formula & system & functional & remark & quadrupole coupling C_Q of ¹⁷O [MHz] \\
\hline
low-density a-InGaZnO4 model with ρ = 5.53 g·cm⁻³ & O atom (bonded to 2 In and 2 Zn; 3.39 Å from the defect) at an O vacancy (charge 0; the missing O was bonded to 2 In and 1 Ga; nearest metals In at 1.9 Å, In at 2.0 Å, Ga at 2.9 Å, Zn at 3.9 Å and Zn at 4.0 Å) & HSE06 on r²SCAN geometries & such values missed their lab check; a learned potential made the glass & 3.04 \\